[rigid-ion Morse (force field)] GeO₇Sc₂Si [Cm, No. 8]: isotropic shear modulus μ (Hill approximation) = 70.38 GPa, polycrystalline Young's modulus (Hill) = 184.3 GPa, frequency of the highest optical mode at Γ in the computed cell = 1041 cm^-1, energy of mixing ΔE_mix (reference states: Sc₂Si₂O₇ and Sc₂Ge₂O₇, both in space group C2/m) = 3.452 meV/atom, νH = 0.310, speed of sound (longitudinal, polycrystalline) = 8.233 km/s
[PBE+D3(BJ)] B2S2Te [P-3m1]: length of lattice vector a = 3.097 Å, c-axis lattice parameter = 9.555 Å, volumetric mass density = 4.463 g/cm³, mean nearest-neighbour (NN) spacing = 2.048 Å, mean layer spacing = 9.555 Å
[PBEsol+D3(BJ)] cubic barium stannate [Pm3̄m, No. 221], neutral native tin interstitial, 35-atom cell, μi = μi(pure element) (remark: doubtful: it includes the strain energy of another functional's geometry): formation enthalpy = 7.96 eV
[PBE+D3(BJ)] Mo₂S₂Se₄W [Cm, No. 8]: formation energy from the elements = -0.75 eV per atom
[PBEsol] NaLi7HfO6 [P1]: cell volume per atom = 9.4 Å3/atom
[PBE] beta-silicon carbide(110) surface, H-terminated 9.3 Å slab: EA = 3.06 eV
[HSE06@PBE] Mg2BrCl3, sheet (remark: doubtful): EA = 2.60 eV
[PBE] AsBaY(100) surface [I4/mmm, No. 139], 4.5 Å slab: WF = 2.52 eV
[r2SCAN] ZrS3, sheet: CBM effective mass = 0.56 m0
[PBEsol] Li3AgPCl [R3m]: cell volume per atom = 19.6 Å3/atom
[HSE06@PBE] AlGa₅N₆ [Cm, No. 8], neutral aluminum-on-gallium antisite defect (site 1 of 5), calculated in a cell of 36 atoms: calculated largest energy gap near the Fermi level = 3.464 eV, calculated HOMO-LUMO energy gap ΔEHL = 3.464 eV
[PBE] CN₂Ti₃ [C2/m, No. 12], neutral nitrogen-on-carbon antisite defect, 30-atom cell, μi = μi(pure element) (remark: doubtful: it includes the strain energy of another functional's geometry): formation enthalpy = -1.67 eV